With EAM (force field), we obtain for MoTi in Pm-3m, #221 a volume of 16.4 Å³ per atom.
With r²SCAN, we obtain for the (001) surface of Mg5ZnGa6 in Immm (19.0 Å film) a work function of 3.84 eV.
Calculations on a (11-20) slab of Ho$_2$CF$_2$ (about 7 Å thick, with Y for the outermost Ho) with GGA-PBEsol yield an ionization potential of 2.78 eV.
Calculations on the (110) face of CuMoTiHf in P4mm, #99 (9.1 Å film) with HSE (remark: doubtful: it includes the strain energy of another functional's geometry) yield a surface energy of 2.09 J/m².
With GGA-PBEsol, we obtain for a Pd$_\text{i}^{×}$ center in PdHf$_2$ in Fd-3m, #227 (24-atom cell) a density of states within about 0.4 eV of the Fermi level of 1.015 states/eV per atom.
Calculations on a neutral Sn-on-Si antisite (next to 3 Si and 1 Sn) in SnGeSi14 in F-43m (32-atom cell) with vdW-DF-cx yield a calculated gap between filled and empty levels of 0.042 eV.
Calculations on a V$_\text{Co}^{×}$ center (site 3 of 4) in Co$_8$MoNb$_2$Ta in Cm, #8 (36-atom cell, from the pure elements) with GGA-PBEsol yield a defect formation energy of 1.91 eV.
With HSE12s, we obtain for Sc$_2$LaO$_4$ in Fd-3m, #227 a density of states within about 0.4 eV of the Fermi level of 0.325 states/eV per atom.
Calculations on the (010) face of HfBi$_2$FeO$_6$ in P2$_1$/c, #14 (6.0 Å film) with AM05 yield a net moment of 0.40 μB per atom.
Calculations on D022 NbPd3 in I4/mmm with optB88-vdW yield a density of states within about 0.4 eV of the Fermi level of 0.515 states/eV per atom.
Calculations on a neutral Pt vacancy (site 3 of 4) in Zr2FePt9 in P4/mmm (24-atom cell, from the pure elements) with GGA-PBEsol (remark: not the ground state) yield a defect formation energy of 2.34 eV.
With PET-OMat-S (machine-learned potential), we obtain for the (100) face of In$_5$AgSb in I4mm, #107 (6.6 Å film) (remark: doubtful: the cells may differ in a second way, such as a distortion that only some of them made, so their differences needn't come from the stated change) a surface energy of 0.28 J/m².